Computed values

Calculations on an O atom (bonded to 3 Ga; 3.78 Å from the defect) at an O vacancy (charge +2; the missing O was bonded to 3 Ga; nearest metals Ga at 1.4 Å, Ga at 2.2 Å, Ga at 2.4 Å, Ga at 3.4 Å and Ga at 3.5 Å) in amorphous In-Ga oxide (In:Ga = 1:5) with r²SCAN (remark: not checked against measurements; a learned potential made the glass; the structure isn't a minimum in HSE06; includes a lasting rearrangement of the glass; without the cell's charged background, about 0.2 eV higher per unit of positive charge; with the core hole its sign may differ) yield an initial-state O 1s binding energy relative to the average for oxygen in the defect-free film of 0.10 eV and an initial-state O 1s core-level binding energy shift relative to the same atom in the defect-free structure of -0.45 eV.

With r²SCAN, we obtain for a Ga atom (bonded to 5 O; 4.00 Å from the defect) at interstitial H (charge -1; as a hydroxyl; nearest metals Ga at 2.4 Å, Zn at 2.7 Å, Ga at 2.7 Å, Ga at 3.0 Å and Zn at 3.1 Å) in amorphous gallium zinc oxide with an atomic Ga:Zn ratio of 2:1 (remark: such values missed their lab check; a learned potential made the glass; metals trap two of the electrons) a ⁷¹Ga quadrupolar coupling constant C_Q of 28.9 MHz and an electric field gradient asymmetry parameter of 0.39.

With r²SCAN on HSE06 geometries, we obtain for the (P_Si–V_Si) defect complex in tetragonal zirconium silicate (space group I4_1/amd) (net charge 0, electron spin 1/2, roughly Cs local symmetry) an integrated spin density summed over all O sites of 1.02 electrons, an integrated spin density summed over all P sites of 0.00 electrons, an integrated spin density summed over all Si sites of 0.00 electrons and an integrated spin density summed over all Zr sites of -0.02 electrons.

With r²SCAN on HSE06 geometries, we obtain for the point defect Y_Al in aluminum nitride (net charge +1, electron spin 1/2, roughly Cs local symmetry) an integrated spin density summed over all Al sites of 0.00 electrons, an integrated spin density summed over all N sites of 0.95 electrons and an integrated spin density summed over all Y sites of 0.05 electrons.

Calculations on Cd migration by the vacancy mechanism in Ni3Si (space group Pm-3m) (on Ni's site, paired with a vacancy of Ni) with PBEsol on r²SCAN geometries (remark: not checked against measurements; an upper bound; activation energies built on it missed their lab check) yield an activation energy for migration in three dimensions of 1.27 eV and an E_saddle,max (solute hops) − E_min (solute–vacancy pair) of 0.36 eV.

With r²SCAN+rVV10, we obtain for a free-standing 8-cation-layer (11-20) slab of hexagonal P-3m1 La2O3 (indexed with a = 3.9 Å, b = 3.9 Å, c = 6.1 Å, coverage of 4 H2O per 41 Å² on each surface) (remark: the same calculation in HSE06 missed its lab check; some molecules are loosely bound and turn easily; sensitive to the arrangement of H; the k-mesh can miss a band edge) a bulk-referenced ionization potential on the side with the higher vacuum level of 5.63 eV and a depth of the bulk valence band maximum below the lower of the two surface vacuum levels of 5.45 eV.

Calculations on an In atom (bonded to 5 O; 3.65 Å from the defect) at an O vacancy holding one H (charge +1; as H on metal; the missing O was bonded to 2 In and 2 Zn; nearest metals Zn at 1.9 Å, In at 2.2 Å, In at 2.4 Å, Zn at 2.7 Å and Zn at 3.6 Å) in amorphous In-Zn oxide (In:Zn = 1:5) with LAK on r²SCAN geometries (remark: such values missed their lab check, which had only other elements; a learned potential made the glass) yield a C_Q(¹¹⁵In) of 320 MHz.

Calculations on a neutral As atom on N's site in clean (10-10) face of GaN (A = 1.32 nm² per surface cell) with r²SCAN+rVV10 yield a net atomic charge of As from Bader analysis, top layer of -0.72 e, a second-layer As Bader charge of -0.86 e, a Bader charge of As in the second subsurface layer of -1.04 e, a Bader charge of As in layer 4 of -1.00 e and a Bader partial charge on arsenic in the 6th atomic layer of -1.02 e.

Calculations on aqueous Ti–N bond scission via acid hydrolysis with H3O⁺ in a Ti(OH)3-NHTi(OH)3 cluster representing the oxidized surface of titanium nitride (extra explicit H2O: 3, etchant: 1 mol/L, reaction type: hydrolysis) with ωB97M-V/C-PCM//B3LYP-D4 (remark: this method missed its lab check; rough, as its top isn't a saddle; the metal has fewer neighbors than in many solids, so may react far more easily than its film; the metal may hold too few waters; ωB97M-V's barriers on metals are below measured ones; forms with a further bridge, which can be much lower, were left out) yield a ΔG‡(25 °C, largest rise from reactants or any earlier minimum) of 31.5 kJ mol⁻¹ and a log10(k_Eyring/s⁻¹) per bond at 25 °C with 1 mol/L etchant of 7.3.

With r²SCAN, we obtain for an O atom (bonded to 2 In and 2 Zn; 3.88 Å from the defect) at interstitial H (charge +1; as a hydroxyl; nearest metals Zn at 2.2 Å, Zn at 2.3 Å, Zn at 2.5 Å, Zn at 2.7 Å and Zn at 2.7 Å) in amorphous In-Zn oxide (In:Zn = 1:3) (remark: such values missed their lab check; a learned potential made the glass) a ¹⁷O quadrupolar coupling constant C_Q of -3.18 MHz and an electric field gradient asymmetry parameter of 0.56.

Calculations on Al-site Ti at the commensurate Al3Sc(111)/TaN(0001) heterointerface, with TaN in the WC structure type and Ta-terminated (solute at an Al site, 1.1 Å from the interface plane, 0.87 nm² of interface per solute atom, matching 1:4 surface unit cells, rotated 0°, TaN at -1.6% and -1.6% strain) with r²SCAN (remark: not checked against measurements; an idealized interface, with no sites tried inside the TaN) yield an energy change on moving the solute from a substitutional site in bulk Al3Sc to the segregation site of 0.08 eV.

Calculations on the first transition state in the aqueous cleavage of the Si-Si bond of Si(NH2)3-SiH3 (a cluster model of silicon-rich nitride) by OH⁻ (3 further explicit waters, etchant at 1 mol/L, associative path; at this point: Si-O forms) with ωB97M-V/SMD//B3LYP-D4 yield a WBI(Si–Si_leaving) of 0.90, a q_IAO(central Si) of 1.36 e, an intrinsic atomic orbital (IAO) charge of the departing silicon of 0.30 e and a Wiberg bond index (WBI) for the incipient Si–O bond of 0.16.